oxygen at the Σ7 (111) twist boundary in face-centered cubic copper, one solute per 1.16 nm² of boundary area by RPBE (remark: the same calculation in r2SCAN missed its lab check) → ΔE_seg for the lowest-energy segregation site, bulk Cu interstitial reference (negative = attractive) -0.67 eV